crystal, space group, case, theory, E(first peak) − E(first inflection) [eV]
orthorhombic Si2ON2, Cmc2_1, -, r2SCAN meta-GGA, 0.8
NaCuO2, C2/m, "element: O, hole: whole", r2SCAN meta-GGA, 0.5